Computed values

Task: estimate the optB88-vdW//rev-vdW-DF2 result for the conversion of surface-bound RuCl2(CO)3 and Zn(C2H5) into surface-bound Zn(C2H5)Cl and RuCl(CO)3 on Ru(0001) (remark: the same calculation in rev-vdW-DF2 missed its lab check; only an estimate, as no saddle converged; a reactant or product has no intact minimum).
Answer: barrier height from the separately adsorbed reactants 0.99 eV

Q: What does RPBE//rev-vdW-DF2 give for CH3C(O)CHCCH2* + O* → CH3C(O)CHCCH* + OH* on Mo(321)?
A: The barrier height from the separately adsorbed reactants is 1.09 eV.

Q: What does optB88-vdW//rev-vdW-DF2 give for the reaction Rh(EtCp)(chd)* + O* → Rh(chd)* + cyclo[C(CH2CH3)(O)CHCHCHCH]* on Rh(111) (chd: 1,3-cyclohexadiene) (remark: the same calculation in rev-vdW-DF2 missed its lab check; the path may rise further; a lower path, on which other bonds change too, may exist; only an estimate, as no saddle converged)?
A: The barrier height from the separately adsorbed reactants is 0.77 eV.

Q: What does RPBE//rev-vdW-DF2 give for IrF* + H* → Ir* + HF* on Ir(111) (remark: the saddle is only one stage's, and another may be higher; DFT didn't follow the whole path)?
A: The barrier height from the separately adsorbed reactants is 1.61 eV.